Formula & Symmetry & Case & Method & BSE-calculated cross-section σ at the first peak of the sulfur K-edge NEXAFS spectrum [Mb] \\
\hline
(SF$_{3}$)(BF$_{4}$) & Pnma, orthorhombic & element: S & the Bethe-Salpeter equation for an X-ray absorption spectrum (on r²SCAN's bands) & 1.46 \\